First-principles data

[r2SCAN] MgTaIrZn(1 1 0) (F-43m), slab thickness = 17.7 Å: mean distance to the nearest neighbour = 2.664 Å, distance between the film's outermost nuclei = 16.21 Å, shortest distance between two atoms = 2.557 Å
[r2SCAN] In3Ga4P5As2 (R3m), Zn_{Ga} defect (site 3 of 4), 1 of 12 replaced: lattice constant a = 4.017 Å, lattice constant c = 69.76 Å, mean distance from the doped site to its 4 nearest neighbours = 2.433 Å, change in volume per atom = -0.336 %
[OFR2] In2Ga2AlN5 (I-4m2), neutral H interstitial, 50-atom cell: computed widest gap near the Fermi level = 0.776 eV, computed gap between filled and empty levels = 0.000 eV
[PET-OMat-S (machine-learned potential)] Ga2PSb(11-20) (P3m1), slab thickness = 8.1 Å: surface energy = 0.4 J/m²
[LDA] CsYMnBr6(11-20) (P312), slab thickness = 3.5 Å: net moment = 0.6 μB per atom
[r2SCAN] In2Ga6AsSb7 (P1), Mg_{In} defect (site 2 of 2), 1 of 6 replaced: substitution energy = 0.0 eV
[HSE06] CaCu2Ge (P63/mmc), neutral B interstitial, 32-atom cell: density of states within about 0.4 eV of the Fermi level = 0.250 states/eV per atom
[AM05] SrGaSb (Pnma), (110) surface, 8.3 Å film: density of states within about 0.2 eV of the Fermi level = 0.180 states/eV per atom
[WC] Co2Pd (I4/mmm): density of states within about 0.4 eV of the Fermi level = 1.017 states/eV per atom, spin polarisation near the Fermi level = -57.08 %, largest spin moment on one atom = 1.780 μB
[HSE06] BaCuZnAl (R3m), neutral H_{i} defect, 32 atoms/cell: density of states within about 0.4 eV of the Fermi level = 0.392 states/eV per atom
[r2SCAN+SOC] La2Au3GaAl4 (C222): density of states within about 0.4 eV of the Fermi level = 0.416 states/eV per atom
[optB88-vdW] trigonal BaSi2: density of states within about 0.4 eV of the Fermi level = 0.229 states/eV per atom